First-principles data

- NbTe4 in P4/mcc, (100) surface, 6.5 Å film: AM05 surface formation energy 0.12 J m⁻²